| Compound | System | Functional | Remark | Result |
|---|---|---|---|---|
| zircon-type ZrSiO4 | W atom occupying a Zr lattice site (W_Zr) | HSE | - | nearest-neighbour W–O distance, charge state +2 1.98 Å; W off-site displacement, q = +2 0.00 Å; nearest-neighbour W–O distance, charge state +1 2.07 Å; W off-site displacement, q = +1 0.00 Å; nearest-neighbour W–O distance, charge state 0 2.05 Å; W off-site displacement, q = 0 0.19 Å |
| rhombohedral barium titanium oxide | W at an interstitial site (W_i) | HSE | the guest may have taken a host atom's site; this charge state isn't settled | nearest-neighbour W–O distance, charge state +6 1.82 Å; nearest-neighbour W–O distance, charge state +5 1.83 Å; nearest-neighbour W–O distance, charge state +3 1.86 Å; nearest-neighbour W–O distance, charge state +2 1.86 Å |